DFT results

At the DFT-r2SCAN level, orthorhombic SnRhF$_7$ in C222$_1$ shows a bulk modulus of 66 GPa.

According to DFT-r2SCAN, orthorhombic CaBaGe in Pnma has a bulk modulus of 32 GPa.

At the DFT-r2SCAN level, tetragonal Ni$_2$Sr$_2$BN$_3$ in P4/mmm shows a bulk modulus of 89 GPa.

According to DFT-r2SCAN, monoclinic VUCsO$_6$ in P2$_1$/c has a bulk modulus of 40 GPa.

At the DFT-r2SCAN level, Hf6Zr4SnO21 in P-1 shows a bulk modulus of 168 GPa.

According to DFT-r2SCAN, ThFeGe2 in P21/m has a bulk modulus of 106 GPa.

According to DFT-r2SCAN, orthorhombic MnWTiZr$_3$Ge$_3$ in Immm has a bulk modulus of 138 GPa.

According to r2SCAN+U, triclinic Mo$_3$K$_6$RbO$_{13}$ in P$\bar{1}$ has a bulk modulus of 24 GPa.